{"formula": "surface reaction COOH* → CO2* + H* on the Si-terminated IrSi(011) surface (axes b < a < c)", "xc": "rev-vdW-DF2", "remark": "not checked against measurements", "ΔE_rxn (species adsorbed separately) [eV]": -0.11}
{"formula": "decomposition of surface-bound Co(cyclo-C(CHCH3)CHCHCHCH) to adsorbed Co and adsorbed cyclo-C(CHCH3)CHCHCHCH on cobalt (0001)", "xc": "r²SCAN+rVV10//rev-vdW-DF2", "remark": "this method puts whole depositions too far uphill", "ΔE_rxn (species adsorbed separately) [eV]": 0.02}
{"formula": "Si0.5Ge0.5(100)-2×1 with one H saturating the dangling bond of each dimer atom", "case": "etch step (*Ge)(*GeH)(*Si)SiH + H(g) → (*GeH)(*Si)SiH2 + *Ge• (H• breaking the Si-Ge back bond, from the Si side), at a site with one Si that starts bonded to H at 1.49, Si at 2.36, Ge at 2.40 and Ge at 2.45 Å, whose 2.40 Å bond breaks, 1.22 nm² cell", "xc": "HSE06-D3(BJ)//r²SCAN+rVV10", "remark": "not checked against measurements; one random arrangement of the alloy", "relative energy of the product (separated reactants = 0) [eV]": -1.02}
{"formula": "a-SiOCN (11 at.% H, Si40O40N18C10H14 supercell)", "case": "reaction Si-N + H2 → Si-H + H-N of one molecule with one Si-N bond, for one typical Si–N bond of length 1.71 Å, Si bound to 1 O and 3 N, departing N bound to 3 Si, Si–N–Si angles of 117° and 135° to this bond", "xc": "rev-vdW-DF2 on r²SCAN+rVV10 geometries", "remark": "the same calculation in r2SCAN+rVV10 missed its lab check on reaction energies; the glass is a bond-switching model; the attacked bond doesn't fully break", "overall reaction energy from the free gas molecule and guest-free glass to the product (negative if downhill) [eV]": 1.99}
{"formula": "the reaction H2O* → OH* + H* on Si-terminated tetragonal MoSi2(112)", "xc": "optB88-vdW//rev-vdW-DF2", "remark": "not checked against measurements", "ΔE_rxn (species adsorbed separately) [eV]": -1.52}
{"formula": "ring-opening reaction of cyclo[C(O)CCHCHCHCCH2CH2]* to adsorbed CCHCHCHCCH2CH2CO over Rh(211)", "xc": "r²SCAN+rVV10//rev-vdW-DF2", "remark": "not checked against measurements; the slab's lower magnetic state isn't used", "ΔE_rxn (species adsorbed separately) [eV]": -0.42}
{"formula": "the reaction CH2N* → CH2* + N* on Si-terminated tetragonal WSi2(112)", "xc": "optB88-vdW//rev-vdW-DF2", "remark": "not checked against measurements; the surface itself rearranges", "ΔE_rxn (species adsorbed separately) [eV]": -0.46}
{"formula": "α-cristobalite SiO2(101) with 4.9 Si-H per nm²", "case": "reaction Si-H* + MoCl5 → Si-Cl* + MoHCl4, 1.63 nm² cell", "xc": "rev-vdW-DF2//r²SCAN+rVV10", "remark": "not checked against measurements", "reaction energy before product desorption, relative to the separated reactants [eV]": -0.49, "reaction energy to the fully separated products, referenced to the separated reactants [eV]": -0.18, "gaseous product desorption energy [eV]": 0.31}
{"formula": "dissociation of adsorbed MoOF into adsorbed MoO and F on Mo(110)", "xc": "r²SCAN+rVV10//rev-vdW-DF2", "remark": "this method puts whole depositions too far uphill", "ΔE_rxn (species adsorbed separately) [eV]": 0.42}
{"formula": "amorphous HfO2 with an unpassivated surface", "case": "etch step F2(g) → 2 F (together on 1 Hf) (F2 breaking its F-F bond), 1.19 nm² surface cell", "xc": "rev-vdW-DF2//r²SCAN+rVV10", "remark": "not checked against measurements; one patch of a glass that a learned potential made", "energy of reaction, separated reactants to product [eV]": -3.62}
{"formula": "reaction Ru(Me-amd)2(CO)2* + O* → Ru(CH3NC(CH3)NCH2)(Me-amd)(CO)2* + OH* on Ru(10-15)", "case": "Me-amd: N,N'-dimethylacetamidinate", "xc": "rev-vdW-DF2", "remark": "this method puts whole depositions too far uphill", "ΔE_rxn (species adsorbed separately) [eV]": 0.10}
{"formula": "surface step H2O* + I* → HI* + OH* on the Al/Sc-terminated (111) face of Al3Sc", "xc": "RPBE//rev-vdW-DF2", "remark": "not checked against measurements", "ΔE_rxn (species adsorbed separately) [eV]": 0.78}